DFT results

With PET-OMAD-S (machine-learned potential), we obtain for Y4AsTe3 [Cmmm] an enthalpy of formation of -1.49 eV per atom.

Calculations on orthorhombic Nb3Ru [Immm, orthorhombic] with HSE06 (remark: doubtful: it includes the strain energy of another functional's geometry) yield an enthalpy of formation of -0.30 eV per atom.

Calculations on rhombohedral InBNAs [R3m, rhombohedral] with HSE06 (remark: doubtful: it includes the strain energy of another functional's geometry) yield an enthalpy of formation of -0.11 eV per atom.

Calculations on hexagonal FrLuO2 [P63/mmc, hexagonal] with HSE06 yield an enthalpy of formation of -2.56 eV per atom.

With HSE06, we obtain for rhombohedral ScKS2 [R-3m, rhombohedral] an enthalpy of formation of -1.94 eV per atom.

With SCAN, we obtain for Cs2NaTaSe4 [I-42m] an enthalpy of formation of -1.26 eV per atom.

With PET-MAD-S 1.6 (machine-learned potential), we obtain for monoclinic NaLiBF5 [C2/c, monoclinic] an enthalpy of formation of -3.13 eV per atom.

With optB86b-vdW, we obtain for tetragonal SrCoCu2O4 [P4/mmm, tetragonal] (remark: doubtful: it includes the strain energy of another functional's geometry) an enthalpy of formation of -1.35 eV per atom.